First-principles data

crystal & system & functional & remark & result \\
\hline
amorphous Ga-Zn oxide (Ga:Zn = 2:1) & Ga atom (bonded to 4 O; 2.62 Å from the defect) at interstitial H (charge +1; as a hydroxyl; nearest metals Ga at 2.4 Å, Ga at 2.6 Å, Zn at 2.6 Å, Ga at 2.6 Å and Zn at 3.2 Å) & HSE06 on r2SCAN geometries & such values missed their lab check; a learned potential made the glass & ⁷¹Ga quadrupole coupling C_Q (eQV_zz/h) 26.3 MHz \\
amorphous InGaO_x (In/Ga = 1/2) & Ga atom (bonded to 5 O; 3.90 Å from the defect) at an O vacancy holding one H (charge -1; as H on metal; the missing O was bonded to 3 Ga; nearest metals Ga at 1.6 Å, In at 2.2 Å, Ga at 2.3 Å, Ga at 2.9 Å and Ga at 3.4 Å) & r2SCAN & such values missed their lab check; a learned potential made the glass; metals trap two of the electrons, and in HSE06 such forms are almost never as stable as charge +1 & ⁷¹Ga quadrupole coupling C_Q (eQV_zz/h) 13.7 MHz; quadrupolar asymmetry parameter η$_Q$ 0.78 \\
amorphous 3:2:1 indium-gallium-zinc oxide & Ga atom (bonded to 4 O; to 5 O without the defect; 3.00 Å from the defect) at interstitial H (charge -1; as a hydroxyl; nearest metals Ga at 2.4 Å, In at 2.7 Å, Ga at 2.8 Å, Ga at 3.0 Å and Ga at 3.0 Å) & LAK on r2SCAN geometries & such values missed their lab check; a learned potential made the glass; metals trap two of the electrons, and in HSE06 such forms are almost never as stable as charge +1 & ⁷¹Ga quadrupole coupling C_Q (eQV_zz/h) 23.5 MHz \\
amorphous In-Ga oxide (In:Ga = 1:5) & Ga atom (bonded to 5 O at 1.88 to 2.00 Å) (the lower in coupling of 2 such), defect-free, quenched sample 5 & LAK on r2SCAN geometries & such values missed their lab check; a learned potential made the glass & ⁷¹Ga quadrupole coupling C_Q (eQV_zz/h) 9.9 MHz \\
amorphous 1:2:1 indium-gallium-zinc oxide & Ga atom (bonded to 4 O at 1.82 to 1.87 Å) (the higher in coupling of 2 such), defect-free quenched configuration #7 & LAK on r2SCAN geometries & such values missed their lab check; a learned potential made the glass & ⁷¹Ga quadrupole coupling C_Q (eQV_zz/h) 10.6 MHz \\
amorphous GaZnO_x (Ga/Zn = 5/1) & Ga atom (bonded to 5 O; 2.82 Å from the defect) at interstitial H (charge -1; as a hydroxyl; nearest metals Zn at 2.5 Å, Ga at 2.5 Å, Ga at 2.5 Å, Ga at 2.6 Å and Ga at 2.8 Å) & HSE06 on r2SCAN geometries & such values missed their lab check; a learned potential made the glass; metals trap two of the electrons; includes a lasting rearrangement of the glass & ⁷¹Ga quadrupole coupling C_Q (eQV_zz/h) -16.8 MHz \\
amorphous 1:4:1 indium-gallium-zinc oxide & Ga atom (bonded to 5 O at 1.87 to 2.13 Å), defect-free quenched configuration #5 & r2SCAN with semicore states & such values missed their lab check; a learned potential made the glass & ⁷¹Ga quadrupole coupling C_Q (eQV_zz/h) -14.7 MHz \\
amorphous Ga$_2$O$_3$ & Ga atom (with a share of the trapped electrons; neighbours O at 1.94, 1.94, 1.96 and 2.10 Å; nearest metal Ga at 2.40 Å; 1.88 Å from the defect) at an O vacancy holding one H (charge -1; as H on metal; the missing O was bonded to 3 Ga; nearest metals Ga at 1.6 Å, Ga at 1.9 Å, Ga at 2.1 Å, Ga at 3.2 Å and Ga at 3.4 Å) & r2SCAN & such values missed their lab check; a learned potential made the glass; metals trap two of the electrons & ⁷¹Ga quadrupole coupling C_Q (eQV_zz/h) 26.0 MHz; quadrupolar asymmetry parameter η$_Q$ 0.31 \\
amorphous GaZnO_x (Ga/Zn = 1/1) & Ga atom (bonded to 4 O at 1.83 to 1.86 Å), defect-free quenched configuration #7 & r2SCAN with semicore states & such values missed their lab check; a learned potential made the glass & ⁷¹Ga quadrupole coupling C_Q (eQV_zz/h) -8.4 MHz \\
amorphous GaZnO_x (Ga/Zn = 1/2) & Ga atom (with a share of the trapped electrons; neighbours O at 1.88, 1.94, 1.96 and 2.11 Å; nearest metal Ga at 2.56 Å; 1.87 Å from the defect) at an O vacancy holding one H (charge -1; as H on metal; the missing O was bonded to 3 Ga; nearest metals Ga at 1.5 Å, Ga at 1.9 Å, Ga at 2.0 Å, Zn at 2.5 Å and Zn at 3.4 Å) & r2SCAN & such values missed their lab check; a learned potential made the glass; it may ionize in a larger cell; metals trap two of the electrons, and in HSE06 such forms are almost never as stable as charge +1 & ⁷¹Ga quadrupole coupling C_Q (eQV_zz/h) -13.8 MHz; quadrupolar asymmetry parameter η$_Q$ 0.88 \\
amorphous In-Ga oxide (In:Ga = 1:1) & Ga atom (bonded to 4 O; 3.43 Å from the defect) at an O vacancy holding two H (charge +2; as one H on metal and a hydroxyl; the missing O was bonded to 3 Ga; nearest metals Ga at 1.9 Å, Ga at 2.0 Å, Ga at 2.4 Å, In at 3.3 Å and Ga at 3.3 Å) & LAK on r2SCAN geometries & such values missed their lab check; a learned potential made the glass; the sign means little, as η is near 1 & ⁷¹Ga quadrupole coupling C_Q (eQV_zz/h) -21.7 MHz \\